TASK run on an N dangling bond (backed by two Si) near the interface of SiO2 on Si3N4 (model 2), 0.9 Å into the amorphous Si3N4 from interface 2 (remark: one site in one model; the glass itself may hold the carrier; the same calculation in HSE06 missed its lab check) finished: transition level above valence band of amorphous Si3N4 (0/-1) = 0.50 eV